First-principles data

Q: What does r²SCAN give for Tl₂Pt₆P (I4/mmm)?
A: The heat of formation is -0.2 eV per atom.

Task: estimate the an optimally tuned hybrid with spin-orbit coupling result for calcite-type gallium orthoborate.
Answer: computed bandgap energy 7.5 eV